Within PBE, monoclinic Pb2S3O7 [Cm] is found to have a magnetic moment of 0.0 μB per atom.
Within r²SCAN, orthorhombic Al4Pt15Np [Cmmm] is found to have a magnetic moment of 0.0 μB per atom.
monoclinic N2S3O [Cc] was studied in r2SCAN+D4, where its magnetic moment equals 0.0 μB per atom.
Rh3Zn4 [I4/mmm] was studied in r²SCAN, where its magnetic moment equals 0.0 μB per atom.